Computed values

Q: What does PBEsol give for the (010) surface of La6PtSe5 (C2/m) (19.1 Å film)?
A: The E_surf is 0.96 J/m2.

Q: What does PBEsol give for a lithium-for-nickel substitution (site 3 of 3) in Fe4Pt2Pd5Ni5 (Cm) (20% Li doping)?
A: The density of states N(E) averaged over approximately EF ± 0.4 eV is 0.902 states/eV per atom, the electron spin polarization in an energy window around EF is -56.82 %, the cell spin magnetic moment is 17.46 μB and the max. atomic spin moment ms is 3.158 μB.

Q: What does MACE-MPA-0 (machine-learned potential) give for Ti6Co5Cu (Immm)?
A: The average volume per atom is 13.4 Å³/atom.

Q: What does r2SCAN+D3(BJ) give for ordered WSe1.5Te0.5 (Pm)?
A: The average volume per atom is 22.7 Å³/atom.

Task: estimate the r2SCAN+D3(BJ)-ATM result for the (11-20) surface of YCuSi (P63/mmc) (4.1 Å film).
Answer: electron affinity χ 3.55 eV

Q: What does PBEsol give for neutral interstitial phosphorus in ordered Hf0.5Zr0.5As0.5P0.5 (R3m) (28-atom supercell)?
A: The density of states N(E) averaged over approximately EF ± 0.4 eV is 0.359 states/eV per atom.

Q: What does r2SCAN give for a sulfur-for-oxygen substitution (site 1 of 9) in TiO (titanium monoxide) (Pm) (1 in every 18 substituted)?
A: The energy of substitution is 4.84 eV.

Task: estimate the r2SCAN+D3(BJ) result for In2TeS4 (C2/m).
Answer: hole effective mass mh* harmonically averaged over directions 0.721 m₀

Task: estimate the PBEsol result for ordered Cd0.2Zn0.8S(010) (Imm2) (9.6 Å slab).
Answer: ionization energy 5.93 eV

Q: What does MS-PBEl give for CsRhSe2 (R3m)?
A: The hole effective mass mh* harmonically averaged over directions is 1.221 m₀.

Task: estimate the MACE-MPA-0 (machine-learned potential) result for the neutral scandium vacancy in Sc3Zr5N8 (R-3m) (32-atom supercell, elemental reference states).
Answer: formation enthalpy 4.08 eV

Task: estimate the LDA result for Ga2Se2S3 (Cm) (remark: doubtful: it includes the strain energy of another functional's geometry).
Answer: ΔE_mix vs. I4/m Ga2Se5 and I4/m Ga2S5 -16.65 meV atom⁻¹

Task: estimate the MGGAC result for an ultrathin sheet of Cu2VS4 (P-42m) (2L).
Answer: density of states N(E) averaged over approximately EF ± 0.2 eV 0.845 states/eV per atom

Q: What does LDA give for NbAuAl(110) (I4mm) (8.4 Å slab)?
A: The density of states N(E) averaged over approximately EF ± 0.2 eV is 0.575 states/eV per atom.

Task: estimate the r2SCAN result for Ti substituting for W in WMoCuAl5 (P4/mmm) (1 in 4).
Answer: density of states N(E) averaged over approximately EF ± 0.4 eV 0.271 states/eV per atom

Task: estimate the HSE06 result for Zn2GeTe4 (I-42m).
Answer: E_f -0.37 eV/atom

Q: What does optB88-vdW give for Ti2VSi2Ge(010) (Cmmm) (10.7 Å slab)?
A: The WF is 3.75 eV.

Task: estimate the r2SCAN result for MnCoNi6 (C2/m).
Answer: a-axis length 7.812 Å, unit-cell edge length b 3.540 Å and unit-cell edge length c 7.085 Å

Q: What does PBEsol give for Ba2IrO3(010) (Immm) (8.0 Å slab)?
A: The density of states N(E) averaged over approximately EF ± 0.2 eV is 0.429 states/eV per atom.

Task: estimate the r2SCAN result for SmSeO3Cl(010) (Pnma) (7.1 Å slab).
Answer: ionization energy 7.30 eV

Q: What does HSE06 give for Li2SrSe2(11-20) (P-3m1) (10.7 Å slab)?
A: The E_surf is 0.56 J/m2.

Q: What does r2SCAN give for K4NaLiB2P4 (Cm)?
A: The Voigt–Reuss–Hill shear modulus is 10.82 GPa, the E_VRH is 28.06 GPa, the ΔE_mix vs. C2/m K2NaBP2 and C2/m K2LiBP2 is 4.235 meV atom⁻¹, the Poisson's ratio from the Hill-averaged bulk and shear moduli is 0.297, the longitudinal sound velocity vl (polycrystalline) is 4.585 km/s and the transverse wave speed cT in a polycrystalline solid is 2.465 km/s.

Q: What does r2SCAN give for chalcopyrite copper gallium telluride?
A: The theoretical minimum vertical band gap is 0.779 eV.
In experiments on it, the band gap is 1.18 eV (chalcopyrite).

Q: What does r2SCAN give for SrNiGa3(100) (I4mm) (8.5 Å slab)?
A: The WF is 3.73 eV.